Simulation summary

intermetallic ScHfRuIr [No. 44] was studied in DFT (PBEsol), where its density of states within about 0.4 eV of the Fermi level equals 0.311 states/eV per atom, its shear modulus (Hill average) equals 94.97 GPa, its Young's modulus (Hill average) equals 245.9 GPa, its Poisson's ratio (Hill average) equals 0.294, its longitudinal speed of sound in a polycrystal equals 4.989 km/s and its transverse speed of sound in a polycrystal equals 2.693 km/s.

The (100) surface plane of barium titanium oxide (BaTiO$_3$) [No. 12] (12.9 Å film) was studied in r2SCAN+D3(BJ)-ATM, where its ionization potential equals 5.28 eV.

Within r2SCAN+SOC, a Zr$_{Ti}$ center (14-fold site) in ordered Hf$_{0.5}$Ti$_{1.5}$Al [No. 164] (11.1% Zr) is found to have a density of states within about 0.4 eV of the Fermi level of 0.903 states/eV per atom.

Within hybrid DFT (HSE06), the (001) surface plane of vanadium niobium oxide (VNbO$_4$) [No. 12] (18.7 Å film) is found to have a largest spin moment on one atom of 1.610 μB.

intermetallic Ba$_3$Ga$_2$Al$_3$ [No. 194] was studied in r2SCAN+SOC, where its density of states within about 0.4 eV of the Fermi level equals 0.405 states/eV per atom.

The (100) surface plane of zirconium sulfide (ZrS) [No. 129] (12.5 Å film) was studied in HSE03, where its density of states within about 0.2 eV of the Fermi level equals 0.421 states/eV per atom.

Within hybrid DFT (HSE06), a Bi$_{Ti}$ center in magnesium titanium oxide (MgTi$_2$O$_5$) [No. 15] (1 in 12) is found to have a calculated widest gap near the Fermi level of 1.618 eV, a calculated gap between filled and empty levels of 1.131 eV, a net spin moment of the cell of 1 μB and a largest spin moment on one atom of 0.163 μB. As measured, undoped MgTi2O5 (Cmcm) has a band gap of 3.6 eV (298 K).

intermetallic ScAuGa [No. 194] was studied in DFT (r2SCAN), where its formation energy equals -0.80 eV/atom.